Computed values

formula  symmetry  functional  remark  conduction-band effective mass [m₀]
Cs2CaCl2I2  I4/mmm  PBEsol+D3(BJ)  -  0.72
Ag4SiSe4  Cm  r2SCAN+D3(BJ)  -  0.24
SrCa3Cd4P6  Cm  PBEsol  -  0.24
Pb4 S3 Se1  P2_1/m  MS2  doubtful  0.15
Ba1 Cu1 La1 S3  P2_1/m  r2SCAN  -  0.60
As1 Ba1 Na3 Sb2 Sr2  Amm2  r2SCAN  -  0.29
WMoSSe3  Pm  r2SCAN+D3(BJ)  doubtful  0.65
Sc2In2Ga3N7  Cm  PBEsol  -  0.18
Hg1 O8 Sr4 Zn3  R-3m  PBEsol  -  0.55
GaAl4P2As3  R3m  LDA  -  0.34
As1 Cd1 I1 Sr1  R-3m  r2SCAN+D3(BJ)  -  0.16
S1 Se1 Te2 Zn4  Cm  BEEF-vdW  -  0.10
Hf3 O12 Y4  P-1  r2SCAN+rVV10  doubtful  1.47
Cd5 Hg1 Te6  P31m  vdW-DF-cx  -  0.04
K2PbSeTe  P21/m  LDA  -  0.36
CuCdHgAlS4  I-4  HSEsol  -  0.18